Calculated properties

When the ligand transfer F* + Al(CH3)3 → CH3* + AlF(CH3)2, which hands CH3 to a top La atom (originally bonded to 9 F) on LaF3(0001) (1.33 nm² cell) is calculated with RPBE//r2SCAN+rVV10 (remark: not checked against measurements), the binding energy of the reactant on the surface before reaction (negative if bound) is -0.20 eV and the energy change from the separated reactants to the products as adsorbed, desorption not included is 0.84 eV.
We ran r2SCAN+rVV10 on the reaction N-H* + MgCp2 → N-Mg(C5H5)* + CpH (first ligand exchange) on NH2/H-terminated Si(100)-(2×1) (one of each per dimer, all NH2 on the same side of the dimer row) (calculated in a cell of 1.18 square nanometers) (remark: not checked against measurements; a ligand has slipped in that state) and found that its reactant Ead (negative for exothermic adsorption) is -0.94 eV.
When the etch step (*O)2SiF2 + H2O(g) → (*O)SiF2(OH) + *OH (H2O breaking the Si-O back bond; once the site has reacted with 1 HF) on a-SiO2, surface OH number density = 4.1 per nm² (Si site with initial d(Si–F) = 1.57, 1.58 Å and d(Si–O) = 1.59, 1.61 Å, 1.45 nm² supercell) is calculated with ωB97M-V//r2SCAN+rVV10 with a CCSD(T) cluster correction (remark: not checked against measurements; one patch of a glass that a learned potential made; one site of one small amorphous model; the surface is metastable, as it has a lower form), the binding energy of the reactant on the surface before reaction (negative if bound) is -0.67 eV and the reaction energy referenced to the separated reactants is -0.09 eV.
We ran HSE06-D3(BJ)//r2SCAN+rVV10 on the reaction GeH4(g) → GeH3* + H* (dissociative adsorption; GeH3 goes to the Ge rest atom and H to the Ge adatom) at an adatom and the nearest rest atom (bare Ge and bare Ge) on unpassivated Ge(111)-2×2 surface with germanium adatoms (cell cross-section 1.66 nm² parallel to the surface) (remark: not checked against measurements) and found that its pre-reaction adsorption energy, negative when bound is -0.39 eV and its energy of reaction, from isolated reactants to product is -1.24 eV.